Calculated properties

HSE06 predicts that a Zr-on-Sc substitution (next to 10 Al and 3 Cu) in Al4CuPdSc2 (Amm2) (sublattice concentration 1/8) has a substitution energy of 0.14 eV.